Calculated properties

[r²SCAN+rVV10] wurtzite GaN with 8.33% Sr and 8.33% Ge on the cation sublattice, stress-free, one quasi-random Ga40Sr4Ge4N48 cell: effective coordination number of gallium = 3.9, average bond distance of Ga to its bonded neighbors = 1.950 Å, effective coordination number of strontium = 4.0, average bond distance of Sr to its bonded neighbors = 2.367 Å, effective coordination number of germanium = 3.9, average bond distance of Ge to its bonded neighbors = 1.897 Å
[scalar-relativistic r²SCAN] isolated neutral Mg–Te atom pair, lowest electronic state found, spin-unrestricted: total spin squared ⟨S²⟩ at an interatomic distance of 0.2 Å = 0.00, total spin squared ⟨S²⟩ at an interatomic distance of 0.25 Å = 0.00, total spin squared ⟨S²⟩ at an interatomic distance of 0.3 Å = 2.01, total spin squared ⟨S²⟩ at an interatomic distance of 0.35 Å = 2.00, total spin squared ⟨S²⟩ at an interatomic distance of 0.45 Å = 2.01, total spin squared ⟨S²⟩ at an interatomic distance of 0.5 Å = 2.01